First-principles data

crystal  symmetry  case  experiment  theory  remark  result
BaHfTe3  No. 62  -  -  PET-OMat-S (machine-learned potential)  -  lowest ω_opt(Γ) (< 0 if imaginary) 15.93 cm⁻¹
diamond-cubic germanium  -  (001)-oriented surface, 17.1 Å film, hydrogen-capped  -  PBE  -  calculated min. direct gap 0.384 eV
GaAl4As5  No. 160  (11-20)-oriented surface, 8.1 Å film  -  PBE  -  calculated min. direct gap 1.466 eV
MgZnO2  No. 8  (010)-oriented surface, 6.5 Å film  -  HSE06@PBE  -  valence band maximum below the vacuum level 7.15 eV
InBTeF4  No. 216  -  -  r2SCAN+SOC  doubtful: it includes the strain energy of another functional's geometry  E_form -2.12 eV atom⁻¹
W4Re3  No. 107  Ta-for-W substitution (site 2 of 4), 25% Ta  -  LDA  -  average DOS within approximately ±0.4 eV of the Fermi level 0.765 states/eV per atom
CoNiSi2  -  (010) film, about 12 Å thick (on the ordered crystal's own axes)  -  r²SCAN  -  E_vac − EF 4.18 eV
zinc-blende BP  F-43m  (110) surface, 16.1 Å film  -  PBE  -  average nearest-neighbor distance 1.948 Å; film thickness measured between the outermost atomic centers 14.74 Å; shortest interatomic distance 1.895 Å
Ba2SrHfTi2O9  No. 156  neutral Sr self-interstitial, 30-atom cell, from the pure elements  -  PBEsol  -  defect formation energy 5.21 eV
ZrTaSi4  No. 22  (110)-oriented surface, 8.5 Å film  -  PBE  -  E_vac − EF 4.24 eV
Pb2SnS2Se  No. 8  (010)-oriented surface, 4.3 Å film  -  PBE0@PBE  -  calculated min. direct gap 2.882 eV
ScGa2AlO6  No. 146  -  -  PBEsol  -  calculated maximum gap around the Fermi energy 3.748 eV; calculated energy separation between the highest filled and lowest empty states 3.748 eV
AgCu2Sn  No. 11  (010)-oriented surface, 4.5 Å film  -  PBE  -  average nearest-neighbor distance 2.669 Å; film thickness measured between the outermost atomic centers 2.510 Å; shortest interatomic distance 2.531 Å
zinc-blende CdS  F-43m  (110) surface, 8.4 Å film  CdS (P63mc): electron affinity = 4.5 eV (approximate value)  LDA  -  electron affinity 4.76 eV
Sc6InN7  No. 12  neutral In-on-Sc antisite (site 3 of 3), 28-atom cell, from the pure elements  -  LDA  doubtful: it includes the strain energy of another functional's geometry  defect formation energy 5.02 eV
Y2AlIn5  No. 139  -  -  PBEsol  doubtful: it includes the strain energy of another functional's geometry  excess enthalpy over a mechanical mixture of Pm-3m YAl3 and Pm-3m YIn3 24.65 meV atom⁻¹
NaSb  P21/c  (001) surface, 16.4 Å film  -  LDA  -  electron affinity 2.99 eV
Sn2GeSi21  No. 8  -  -  PBEsol  -  cell volume per atom 21.1 Å3/atom
YLuS3  R32  -  -  r²SCAN  -  cell volume per atom 24.6 Å3/atom
Ca2VN3  C2/c  (001) surface, 5.7 Å film  -  PBE0  -  electron affinity 1.85 eV
IrMoO5  No. 38  -  -  PBE  -  E_form -1.30 eV atom⁻¹
α-titanium trichloride  No. 148  2D sheet, 3 layers  -  PBE+D3(BJ)  -  total magnetic moment per atom 0.25 μ_B/atom
WMoS4  P-6m2  As substituting for S (next to 3 W), under -3% of biaxial strain in the (0001) plane, 25% As  -  rev-vdW-DF2  -  calculated energy separation between the highest filled and lowest empty states 0.000 eV
Sb2SeTe2  R3m  sheet, 3 layers  -  HSE06@PBE  doubtful  electron affinity 3.95 eV